Task: estimate the DFT (r2SCAN) result for rhombohedral In2S3 in R-3m.
Answer: total magnetic moment per atom 0.00 μB/atom

Q: What does HSEsol give for monoclinic In4K3Na3O12Sc2 in C2/m?
A: The total magnetic moment per atom is 0.00 μB/atom.

Q: What does r2SCAN+rVV10 give for rhombohedral Bi2S2Se in R3m?
A: The total magnetic moment per atom is 0.00 μB/atom.

Q: What does DFT (r2SCAN) give for tetragonal B2C2Pr in P4/mbm (remark: 4f moments left out)?
A: The total magnetic moment per atom is 0.00 μB/atom.

Q: What does DFT (r2SCAN) give for trigonal BaO6Sb2 in P-31m?
A: The total magnetic moment per atom is 0.00 μB/atom.

Q: What does SCAN give for cubic HIr3Ta in Pm-3m?
A: The total magnetic moment per atom is 0.00 μB/atom.

Task: estimate the hybrid DFT (HSE06) result for orthorhombic Ca2PtSi in Cmcm.
Answer: total magnetic moment per atom 0.00 μB/atom

Q: What does r2SCAN+rVV10 give for monoclinic K3NbO4 in P2/c?
A: The total magnetic moment per atom is 0.00 μB/atom.

Task: estimate the r2SCAN+rVV10 result for monoclinic TaTe6V2 in C2/m.
Answer: total magnetic moment per atom 0.40 μB/atom

Q: What does r2SCAN+rVV10 give for tetragonal FMoO2 in P4/mmm?
A: The total magnetic moment per atom is 0.00 μB/atom.

Task: estimate the DFT (r2SCAN) result for trigonal LiNaO4Ta2 in P-3m1.
Answer: total magnetic moment per atom 0.00 μB/atom

Task: estimate the DFT (PBEsol) result for monoclinic NiP4Pd in P2/m.
Answer: total magnetic moment per atom 0.00 μB/atom

Q: What does r2SCAN+rVV10 give for monoclinic F6NOP in Cc?
A: The total magnetic moment per atom is 0.00 μB/atom.

Q: What does r2SCAN+rVV10 give for orthorhombic AsAuBa2 in Cmcm?
A: The total magnetic moment per atom is 0.00 μB/atom.

Q: What does r2SCAN+rVV10 give for monoclinic Li2S3Sn2 in C2/m?
A: The total magnetic moment per atom is 0.00 μB/atom.

Task: estimate the DFT (r2SCAN) result for orthorhombic LaO4SiTl in P2_12_12_1.
Answer: total magnetic moment per atom 0.00 μB/atom

Q: What does r2SCANh give for monoclinic AgAuK2S2 in P2_1/c?
A: The total magnetic moment per atom is 0.00 μB/atom.

Q: What does DFT (r2SCAN) give for Na4Li3Mo3O12Cl in P-43n?
A: The total magnetic moment per atom is 0.00 μB/atom.

Task: estimate the DFT (r2SCAN) result for ZnTi6N4 in Cmcm.
Answer: total magnetic moment per atom 0.00 μB/atom

Task: estimate the DFT (r2SCAN) result for tetragonal F2Mn2OSe2Sr2 in I4/mmm.
Answer: total magnetic moment per atom 0.00 μB/atom

Q: What does DFT (PBEsol) give for monoclinic FO8ReW2 in C2/m?
A: The total magnetic moment per atom is 0.00 μB/atom.

Q: What does DFT (r2SCAN) give for rhombohedral S2TlY in R-3m?
A: The total magnetic moment per atom is 0.00 μB/atom.

Q: What does r2SCAN+rVV10 give for Zr2TiS3Br3 in Pmmn?
A: The total magnetic moment per atom is 0.00 μB/atom.

Q: What does r2SCAN+rVV10 give for Cs2Cd3Te4 in P42/mcm?
A: The total magnetic moment per atom is 0.00 μB/atom.